ZrO2 (Fm-3m) (on the lattice of CeO2) was studied in revPBE, where its lowest optical phonon frequency at Γ (imaginary shown as negative) equals -182.3 1/cm. Within DFT (PBEsol), GePd₂Si (P4/mmm) is found to have a lowest optical phonon frequency at Γ (imaginary shown as negative) of 55.35 1/cm.